Simulation summary

Crystal, Symmetry, Case, Functional, DOS within ~0.4 eV of E_F [states/eV per atom]
Ta2W4Mo, R-3m, "Nb substituting for W (next to 3 Mo, 4 Ta and 7 W), 1 in 16", HSE06, 0.351
tetragonal ordered La4Ge2.5Sn0.5, I-4, "neutral V(La) center (3-fold site), 28-atom cell", HSE03, 0.554
orthorhombic Re3MoO12, Pmmm, -, r²SCAN, 0.207
hexagonal SrIrZn2, P63/mmc, "Au(Zn) center, 1 in 16", optPBE-vdW, 0.501